Calculated properties

## C6H5NH2 on clean Au(111), molecular adsorption, coverage 0.86 nm⁻²
rev-vdW-DF2 results
remark: the same calculation in r2SCAN+rVV10 missed its lab check; the real surface's reconstruction is left out
adsorption energy E_ads (negative = exothermic): -0.94 eV

## AlN(101̄0) fully covered with Al–OH and N–H groups (one adsorbate per top-layer Al or N), band of the O-H stretch of hydrogen-bonded OH bonded to Al and Hf (one mode per cell) at the reacting site after the step O-H* + HfCl4 → O-HfCl3* + HCl, 0.9 nm² surface cell
rev-vdW-DF2 results
remark: not checked against measurements; the product may have lower forms
infrared band strength per cell for out-of-plane polarisation: 0.5 km/mol

## (101) surface of α-cristobalite SiO₂ with 4.9 Q³ silanols/nm², band of the O-H stretch of weakly hydrogen-bonded OH bonded to Si (the lower in wavenumber of 2 such; one mode per cell) at the reacting site before the step Ge-O-H* + HfCl4 → Ge-O-HfCl3* + HCl (earlier: GeCl4 binds at O-H and loses Cl as HCl, then H2O replaces the grafted group's Cl with OH, releasing HCl (three times)), 1.6 nm² surface cell
rev-vdW-DF2 results
remark: not checked against measurements
infrared band strength per cell for out-of-plane polarisation: 17 km/mol

## reaction RuCl₄* + Si* → RuCl₃* + SiCl* on Ru(0001) precovered with 11.8 Si per nm², supercell area of 1.02 nm²
rev-vdW-DF2 results
remark: this method missed its lab check on clean surfaces' barriers; the layer has a lower arrangement that the search missed; the barrier may be too high, as the path starts above the reactants' lowest state; the surface itself rearranges; a lower path, on which other bonds change too, may exist; only an estimate, as no saddle converged
TS energy shift, covered minus clean surface, gas-referenced: 1.92 eV

## wurtzite zinc monoxide, Nᵢ defect, charge 0, spin 1/2, about Cs symmetry, nucleus: O with 4 Zn at 1.95 to 1.99 Å, 3.75 Å from the atom with the most spin, mean of 2 alike
HSE06 results
isotropic hyperfine parameter a for ¹⁷O: -3.44 MHz
axial component of the ¹⁷O hyperfine tensor, (A∥ − A_iso)/2: -1.01 MHz
¹⁷O quadrupole coupling constant: 1.28 MHz
quadrupolar asymmetry parameter ηQ: 0.22
net spin within the atom's Voronoi cell: 0.005 electrons
p-projected spin magnetization within the atom's PAW sphere: 0.004 electrons

## 4-atom Mn cluster on the bare TiC(100) surface, lowest-energy structure found, unreacted with the surface
RPBE results
remark: the same calculation in r2SCAN+rVV10 missed its lab check
energy per atom to break the cluster up completely into isolated adatoms on the surface: 0.87 eV
adatom detachment energy (one atom, final state an isolated adatom): 1.48 eV
average binding energy per atom of the supported cluster, free-atom reference (positive = bound): 2.40 eV
fragmentation energy into adsorbed clusters of 2 and 2 atoms: 1.59 eV

## hydrogen-terminated germanium (111) with one Ge-H bond per top-layer atom, etch step (*Ge)GeF3 + HF(g) → *GeH + GeF4(g) (HF breaking the last Ge-Ge back bond), cell area 1.25 nm²
RPBE//r2SCAN+rVV10 results
remark: r2SCAN+rVV10 missed its lab check on barriers
forward barrier from the adsorbed state: 2.12 eV
ΔE‡ measured from the separated reactants: 2.04 eV
Ea,rev (from adsorbed products): 1.45 eV

## near-interface oxygen vacancy in the Al₂O₃/As-terminated GaAs(001) stack, 4.0 Å into the amorphous Al2O3 from interface 1, the upper As-terminated (001) face of GaAs against Al2O3, at a site bonded to 3 Al, Fermi level at the VBM of GaAs, against O2 molecules
HSE06 results
remark: one site in one model; not converged with the cell's size; not checked against measurements
defect formation energy in charge state +1: 5.31 eV
defect formation energy in charge state 0: 4.96 eV

## cubic Y2O3 [Ia-3], Bi on Y's site, charge -1, spin 1/2, on the Y site with 6 O at a mean 2.28 Å, about C3 symmetry, nucleus: O with 4 Y at 2.25 to 2.32 Å, 5.69 Å from the atom with the most spin, mean of 3 alike
HSE06 results
remark: this charge is never the stable one
¹⁷O principal hyperfine coupling constant (smallest in magnitude): -1.00 MHz
¹⁷O A-tensor eigenvalue of intermediate magnitude: -1.04 MHz
¹⁷O HFC principal value Aii (greatest in magnitude): -1.90 MHz
core spin-polarisation contribution to A_iso(¹⁷O): 0.15 MHz

## rutile germanium(IV) oxide, Ag_Ge defect, charge 0, spin 1/2, about D2h symmetry, nucleus: Ge with 6 O at 1.82 to 1.92 Å, 3.48 Å from the atom with the most spin, mean of 4 alike
PBEsol on HSE06 geometries results
nuclear quadrupole coupling constant CQ of ⁷³Ge: 26.8 MHz
net spin within the atom's Voronoi cell: 0.003 electrons

## the reaction SiCl4* → SiCl3* + Cl* on Si-terminated PtSi(011) (axes b < a < c) precovered with 5.7 Cl per nm², 1.58 nm² cell
optB88-vdW//rev-vdW-DF2 results
remark: the same calculation in rev-vdW-DF2 missed its lab check on clean surfaces' barriers; the surface itself rearranges; the barrier may be too high, as the path starts above the reactants' lowest state; the saddle has no imaginary mode on a rigid slab; the layer rearranges into a higher form than its reference, and a lower one may exist
activation energy (Ea) relative to the adsorbed reactant state: 2.11 eV

## the reaction Si(CH3)3(OC(CH3)(CHC(CH3)(O)))* → acac* + Si(CH3)3* on Cu(111), acac: acetylacetonate
harmonic transition-state theory on RPBE//rev-vdW-DF2 results
remark: the reactant is unbound in this method, so this means little
log10 of the forward rate coefficient in s⁻¹ at 200 °C: -9.9
log10 of the forward rate coefficient in s⁻¹ at 300 °C: -6.0
log10 of the forward rate coefficient in s⁻¹ at 400 °C: -3.2

## CH₃CH₂CH₂CH₃* dissociation to CH₃CH₂CH₂CH₂* + H* on the CoSi₂(110) surface exposing both Co and Si
RPBE//rev-vdW-DF2 results
remark: the reactant is unbound in this method, so this means little
activation energy (Ea) relative to the adsorbed reactant state: 1.16 eV

## cubic diamond (carbon), Gd_C defect, charge state q = 0, spin S = 1/2
r²SCAN results
remark: the force constants are rough; its structure depends on the supercell's size
on-site force constant of Gd along the softest direction: 22.7 eV/Å²
on-site force constant of Gd along the intermediate principal axis: 39.3 eV/Å²
maximum principal value of the onsite force-constant tensor Φii of the gadolinium atom: 52.2 eV/Å²

## cubic Sc2O3 [Ia-3], Au on Sc's site, on the 24d site with 6 O neighbours at a mean 2.12 Å
r²SCAN results
shortest Au–O separation, defect charge +1: 2.00 Å
Au displacement from the ideal lattice site, charge state +1: 0.08 Å
shortest Au–O separation, defect charge -2: 2.02 Å
Au displacement from the ideal lattice site, charge state -2: 1.09 Å

## niobium trialuminide [I4/mmm], bound S–vacancy pair, with the vacancy on the Al site,, most stable Al vacancy site, S with 4 Nb and 8 Al neighbors
r²SCAN results
QTAIM atomic charge q(S): -1.44 e
S Bader volume: 19.3 Å³

## unsupported (101) nanosheet comprising 4 cationic layers of orthorhombic Pca21-HfO₂, polar direction c, 36 Å² surface cell with 1 H⁺ attached to the negative face and 1 OH⁻ to the positive face
HSE06 on r2SCAN+rVV10 geometries results
remark: not checked against measurements; the bare film is only metastable
ΔE_rxn per pair of charges added to the faces (clean-slab reference, H₂O consumed, exothermic if negative): -2.587 eV

## titanium diboride [P6/mmm], diffusion of interstitial Ir
PBEsol on r2SCAN geometries results
remark: not checked against measurements; may not be converged with the cell's size
solution energy at the highest saddle point, relative to bulk Ir: 11.88 eV

## a-HfO₂/a-SiO₂ stack, Si atom (bonded to 4 O at 1.59 to 1.71 Å; 3.8 Å from the defect's centre; 0.9 Å into the amorphous SiO2 from the interface) at interstitial O (charge 0; 0.7 Å into the amorphous SiO2 from the interface) in a stack
HSE06 ΔSCF results
remark: atoms' shifts narrowly missed their lab check; one small model of the interface; includes a wider rearrangement of the stack; atoms move off their sites; the frozen core made Si's shifts 12% too large in test molecules
ΔBE (Si 2p, same atom, with defect minus without): -0.09 eV

## hydroxyl-covered hexagonal La₂O₃(0001) bearing 10.0 OH groups per square nanometer, surface O atom (bonded to H and 3 La, and to Zr of the adsorbate; donating an H bond to O; 0.1 Å below the adsorbate-free surface's top heavy atom) beside the adsorbed product of the step O-Zr(NMe2)3* + H2O → O-Zr(NMe2)2(OH)* + HNMe2 (earlier: Zr(NMe2)4 binds at O-H and loses NMe2 as HNMe2), coverage 0.83 × 10¹⁴ cm⁻²
HSE06 ΔSCF on r2SCAN+rVV10 geometries results
remark: its lab check passed, but had no case like this; one of several forms of this termination; the surface is metastable, as it has a lower form; the substrate's O line converged slowly; the product may have lower forms; a little less sure, as it converged slowly
O 1s CLS relative to the substrate component: 2.11 eV

## Zr-doped GaAs (F-43m, 6.9×10²⁰ cm⁻³, 3.12% of Ga sites substituted), periodic neutral impurities, r2SCAN lattice of the undoped host, spin-orbit coupling neglected
r²SCAN results
remark: not checked against measurements
mean energy of the minority-spin Zr d level in the conduction band relative to the VBM: 1.94 eV
minority-spin Zr d resonant band minimum in the conduction band relative to the VBM: 1.69 eV
E_top(Zr d, minority spin, in CB) − E_VBM: 2.33 eV
occupancy of the minority-spin Zr d level in the conduction band: 0.0 %
fraction of the minority-spin Zr d conduction-band state localized on Zr: 43 %

## polar orthorhombic Hf₀.₂₅Zr₀.₇₅O₂ (space group 29) with cation-site Sr at 6.25% and compensating O vacancies on 3.12% of the O sublattice, zero stress, one Zr₂₃Hf₇Sr₂O₆₂ special quasirandom structure (SQS)
PBEsol results
average low-frequency dielectric constant at constant strain: 25.7
clamped static relative permittivity along a (long axis): 22.9
εb at fixed strain (static): 26.4
polar-axis (c) static dielectric constant, strain-clamped: 27.9

## a-WO₃, reaction W-O + HBr → W-Br + H-O of one molecule with one W-O bond, lowest value found among bonds of this type
PBE0-D3(BJ) on r2SCAN+rVV10 geometries results
remark: the same calculation in r2SCAN+rVV10 missed its lab check on reaction energies; a learned potential made the glass; its cells are open ones, with large voids; the search is unsure in glasses with a metal
energy of the product minus that of the free molecule plus the empty glass: -1.02 eV

## ordered Hf₀.₅Zr₀.₅O₂ [Pc], Fe_Hf defect, total magnetization (μB): 5 for q = +1, 6 for q = 0
HISS results
remark: the same atoms are lower as another defect; the spin is unsure; such values missed their lab check
reorganisation energy λ for q = +1, starting at the q = 0 equilibrium geometry: 1.03 eV
Huang–Rhys factor on the q = +1 potential energy surface, starting from the q = 0 structure: 26
effective vibrational quantum ħΩ at charge +1 along the generalized coordinate Q between charge states +1 and 0: 33 meV
reorganisation energy λ for q = 0, starting at the q = +1 equilibrium geometry: 1.45 eV
Huang–Rhys factor on the q = 0 potential energy surface, starting from the q = +1 structure: 39
effective vibrational quantum ħΩ at charge 0 along the generalized coordinate Q between charge states +1 and 0: 33 meV

## Bi-doped InSb (F-43m, 2.3×10²⁰ cm⁻³, 1.56% of Sb sites substituted), periodic doping, neutral charge state, lattice vectors held at pristine r2SCAN+rVV10 values, SOC off
r²SCAN results
remark: the same calculation in HSE06 missed its lab check
calculated shift in bandgap energy from the undoped to the doped crystal (host-like band edges): -0.021 eV

## sapphire (aluminum(III) oxide), Cl_O–N_O, minimum-energy configuration at every charge state
HSE06 results
remark: not checked against measurements
double donor level (+2/+1) above Ev: 1.13 eV
pressure coefficient of the (+2/+1) transition level relative to the valence band maximum: -5 meV/GPa
pressure derivative of the (+2/+1) level depth below the conduction-band minimum: 57 meV/GPa

## non-crystalline In-Zn oxide of metal composition In:Zn = 1:3, In atom (with a share of the trapped electrons; neighbours O at 2.21, 2.23, 2.27 and 2.42 Å; nearest metal Zn at 2.75 Å; 1.99 Å from the defect) at an O vacancy holding one H (charge -1; as H on metal; the missing O was bonded to 1 In and 3 Zn; nearest metals Zn at 1.3 Å, In at 2.0 Å, Zn at 2.1 Å, Zn at 2.3 Å and Zn at 3.1 Å)
LAK on r2SCAN geometries results
remark: such values missed their lab check, which had only other elements; a learned potential made the glass; it may ionize in a larger cell; metals trap two of the electrons, and in HSE06 such forms are almost never as stable as charge +1
indium-115 quadrupolar coupling C_Q: -254 MHz
ηQ: 0.80

## gaseous SH(OMe), name: hydrido(methoxo)sulfur
G0W0@ωB97X-D3(BJ)//ωB97X-D3(BJ) results
remark: not checked against measurements
ionisation energy of occupied level 8, counted from the highest, degenerate levels grouped: 21.6 eV
ionisation energy of occupied level 9, counted from the highest, degenerate levels grouped: 24.0 eV
ionisation energy of occupied level 10, counted from the highest, degenerate levels grouped: 32.3 eV

## hexagonal gallium mononitride, Be_Ga–Fe_Ga, minimum-energy configuration at every charge state
r²SCAN results
remark: not checked against measurements
algebraically smallest eigenvalue of Pij, the elastic dipole tensor, in the 0 charge state (positive if the crystal expands): -9.0 eV
middle principal value of the elastic dipole tensor Pij at q = 0 (positive = expands the crystal): -6.5 eV
largest principal value of the elastic dipole tensor in charge state 0 (positive for lattice expansion): -5.7 eV

## non-crystalline In-Ga oxide of metal composition In:Ga = 1:5, Ga atom (bonded to 4 O; 2.82 Å from the defect) at interstitial H (charge -1; as a hydroxyl; nearest metals Ga at 2.5 Å, Ga at 2.6 Å, Ga at 2.8 Å, Ga at 3.0 Å and Ga at 3.2 Å)
LAK on r2SCAN geometries results
remark: such values missed their lab check; a learned potential made the glass; metals trap two of the electrons, and in HSE06 such forms are almost never as stable as charge +1; includes a lasting rearrangement of the glass
⁷¹Ga quadrupole coupling C_Q (eQV_zz/h): 12.0 MHz

## non-crystalline In-Zn oxide of metal composition In:Zn = 1:2, In atom (bonded to 6 O; 3.89 Å from the defect) at an O vacancy (charge 0; the missing O was bonded to 2 In and 2 Zn; nearest metals In at 1.7 Å, Zn at 2.1 Å, Zn at 2.4 Å, In at 2.6 Å and Zn at 3.2 Å)
r²SCAN results
remark: not checked against measurements; a learned potential made the glass; it may ionize in a larger cell; with the core hole its sign may differ
In 1s binding energy shift in the initial-state approximation, relative to the In mean in the pristine film: 0.07 eV
initial-state In 1s core-level shift (CLS) from the same atom's binding energy in the pristine structure: 0.09 eV

## zinc-blende gallium monoarsenide [F4̄3m], Zn_Ga defect, minimum-energy configuration at every charge state
HSE06 results
trace of the relaxation volume tensor for q = -1, EF at the VBM: -0.5 Å³
relaxation volume (charge state -1, electron reservoir at the CBM): -19.2 Å³
slope of defect formation energy vs. (001) biaxial tensile strain, charge state -1, Fermi level at VBM: 3 meV/%
dE_f/dε (uniaxial stress ∥ [110], tensile ε > 0, q = -1, EF = E_VBM): 1 meV/%